Calculated properties

Task: estimate the HSE06 result for In₂Ga₅P₄As₃ [No. 8].
Answer: calculated energy band gap 1.5 eV

Q: What does PBEsol give for chalcopyrite NaPN2 [I-42d] (remark: doubtful)?
A: The 300 K lattice thermal conductivity (LTC) transverse to the c axis is 15.84 W/(m K).

Task: estimate the HSE06 result for CsRbOsO2F4 [Cm] (+1.5% biaxial strain in the (001) plane).
Answer: calculated energy band gap 3.2 eV

Task: estimate the HSE06 result for Cu2MgSiSeTe3 [Cm].
Answer: calculated energy band gap 1.7 eV